Simulation summary

Rh thermal ALD on Rh(211) with Rh(acac)(COD) as the precursor and SiH4 as the co-reactant, doses: 10 Pa for 2 s then 100 Pa for 10 s, with 5 s purges, acac: acetylacetonate, cod: 1,5-cyclooctadiene by a mean-field microkinetic model on RPBE//rev-vdW-DF2 (worse than guessing on published processes) (remark: this model missed its lab check; every site acts as a step edge in the model; the precursor already loosens a ligand as it lands; the model has no sink for the precursor's carbon, so any that stays limits growth; saturation is unsure, as dense layers rebuild the surface; no growth of Rh, with solid Rh3Si4 favoured; that may be false, as this functional puts deposition too far uphill) -> net Rh growth per cycle (100 °C) 0.00 atoms/nm², net Rh growth per cycle (200 °C) 0.00 atoms/nm²